Simulation summary

According to GGA-PBEsol, wurtzite Ga0.75Sc0.25N alloyed with Y at 2.08% of the cation sites (stress-free, Ga35Sc12YN48 SQS supercell, one configuration) (remark: the same calculation in r2SCAN+rVV10 missed its lab check) has an electronic dielectric constant in the basal plane of 6.21 and an electronic dielectric constant along [0001] of 6.39.